First-principles data

Task: estimate the HSE06 result for a Ru-on-Ir substitution (RuIr) in IrLaO4 [P2_1/c, No. 14] (on 1 of 4 sublattice sites).
Answer: spin polarization near EF -92.03 %, total spin moment ms of the cell 5 μB and maximum site-projected spin moment 1.727 μB

Task: estimate the PBEsol result for an Au-on-Pd substitution (AuPd) in Ni2PdSc [P4/mmm, No. 123] (on 1 of 8 sublattice sites) (remark: doubtful: the average over energy may be far from the value at the Fermi level itself, and can even change the other way).
Answer: spin polarization near EF -19.80 %

Q: What does r²SCAN+rVV10 give for a neutral vacancy on the Co sublattice (VCo) in Co2MnSi [P4/mmm, No. 123] (calculated in a cell of 32 atoms) (remark: doubtful: the average over energy may be far from the value at the Fermi level itself, and can even change the other way)?
A: The spin polarization near EF is 60.99 %.

Task: estimate the HSEsol result for the (110) surface of CrNi5Zn4 [P4/mmm] (5.5 Å film).
Answer: spin polarization near EF 8.29 % and maximum site-projected spin moment 3.776 μB

Q: What does HSE06 give for a GaPt3Fe(100) slab [C2/c, No. 15] (t_film = 6.5 Å) (remark: doubtful)?
A: The spin polarization near EF is 18.46 %.

Q: What does PBEsol give for neutral interstitial Li (Li(i)) in Os2Ba6N6O [R-3, No. 148] (calculated in a cell of 30 atoms)?
A: The spin polarization near EF is 4.97 % and the maximum site-projected spin moment is 0.027 μB.

Q: What does r²SCAN+rVV10 give for MoSrF6 [Fm-3m, No. 225]?
A: The spin polarization near EF is 100 % and the maximum site-projected spin moment is 1.297 μB.

Task: estimate the r²SCAN+rVV10 result for Fe substituting for Mn in Na2MnTiS4 [P2/m] (1 in 4) (remark: doubtful).
Answer: spin polarization near EF 37.27 % and total spin moment ms of the cell 0.770 μB